Computed values

We ran ωB97M-V//ωB97X-D3(BJ) on the gas-phase dissociation AlH2(NEtMe)⁻ → AlH(NEtMe) + H⁻ (remark: not checked against measurements; the ion is at best metastable) and found that its dissociation energy at 0 K is 2.82 eV.